Calculated properties

r2SCAN gives CrSi2-type HfSn₂ a N(E_F) with SOC of 0.39 per eV per atom.

r2SCAN predicts that InHfSbO₆ (#163) has an energy above the hull (EAH) of 107 meV atom⁻¹, a cohesive energy E_c of 5.46 eV/atom, a ρ of 7.62 g/cm³ and a formation enthalpy with spin-orbit coupling of -2.303 eV/atom.

r2SCAN+rVV10 shifted to the HSE06 gap gives Tl₅BiSe₄ (#12) a refractive index at 589 nm nearly normal to the bc plane of 4.74, a refractive index at 589 nm at 8° to the c axis of 4.97 and a refractive index at 589 nm for light polarized along b of 5.10.

r2SCAN+U+rVV10 shifted to the HSE06 gap gives K₃VCl₇ (#8) a refractive index at 589 nm at 20° to the c axis of 1.99, a refractive index at 589 nm for light polarized along b of 2.09 and an index of refraction at 589 nm along a principal axis tilted 37° from a of 2.30.